First-principles data

At the GGA-PBEsol level, BaLaNi2As2 (P-3m1) (remark: without LO-TO splitting) shows a top zone-centre optical mode of 242 1/cm.

At the GGA-PBEsol level, RbK2SnSb3 (Cm) (remark: without LO-TO splitting) shows a top zone-centre optical mode of 169 1/cm.